| compound | space group | case | method | remark | result |
|---|---|---|---|---|---|
| tetragonal dinickel boride | #140 | -2% biaxial strain parallel to (001) | hybrid DFT (HSE06) | - | lowest optical phonon at the zone centre (negative if imaginary) 121.1 cm⁻¹ |
| Ti5S4 | I4/m | - | PET-OMat-S (machine-learned potential) | - | volume 17 Å³/atom |
| monoclinic KRbAl2S4 | #6 | - | DFT-LDA | - | highest zone-centre vibration of the computed cell 540.8 cm⁻¹ |
| Sc2InN3 | I4/mmm | +1.5% biaxial strain in the (001) plane | DFT (r2SCAN) | - | theoretical band gap 1.0 eV |
| orthorhombic Na2InI3 | #71 | - | DFT (PBEsol) | doubtful: it relaxed to a cell whose proportions differ from the given one's by over 8% | static permittivity 12 |
| monoclinic molybdenum diarsenide | #12 | +4.5% uniaxial strain parallel to [001] | DFT (PBEsol) | - | density of states within about 0.2 eV of the Fermi level 0.297 states/eV per atom; energy relative to the unstrained cell 22.18 meV/atom; uniaxial stress, positive in tension 9.708 GPa |
| orthorhombic Pt2RhZn | #25 | - | DFT (r2SCAN) | - | phonon-limited resistivity at 300 K 33 μΩ cm |
| K2BeGeTe4 | I-4 | +2% biaxial strain in the (001) plane | DFT (r2SCAN) | - | lowest optical phonon at the zone centre (negative if imaginary) 37.71 cm⁻¹; mean electronic relative permittivity 6.870; long-wavelength refractive index (mean over directions) 2.621 |
| trigonal Ca3Se2Te | #164 | - | DFT (r2SCAN) | - | lattice constant a 4.303 Å; lattice constant c 10.57 Å; density 3.973 g/cm³; mean distance to the nearest neighbour 3.024 Å; shortest distance from Ca to its first shell of neighbours 3.000 Å; longest distance from Ca to its first shell of neighbours 3.139 Å |
| L12 Pt3Ag | Pm-3m | -1.6% uniaxial strain along [001] | DFT (r2SCAN) | without LO-TO splitting | top optical phonon 201 cm-1 |
| cubic MgRuCoSi | #216 | - | SevenNet-0 (machine-learned potential) | - | volume 13 Å³/atom |
| Lu2NSeF | C2/m | - | DFT (r2SCAN) | - | static permittivity 17 |
| tetragonal NiIn2 | #123 | - | PET-OMat-S (machine-learned potential) | - | elastic constant C44 20.70 GPa; Poisson's ratio (Hill average) 0.319; longitudinal speed of sound in a polycrystal 3.806 km/s; transverse speed of sound in a polycrystal 1.961 km/s; elastic Debye temperature 240.0 K |
| orthorhombic TaCoCuAl | #25 | - | PET-OMat-S (machine-learned potential) | - | shear modulus (Hill average) 36.11 GPa; Young's modulus (Hill average) 100.7 GPa; Poisson's ratio (Hill average) 0.394; longitudinal speed of sound in a polycrystal 4.557 km/s; transverse speed of sound in a polycrystal 1.908 km/s; elastic Debye temperature 267.7 K |
| orthorhombic KInH2 | #63 | - | PBEsol0 | - | bulk modulus 17 GPa |
| rhombohedral BaB2PbO6 | #148 | - | HISS | - | theoretical smallest direct gap 5.384 eV |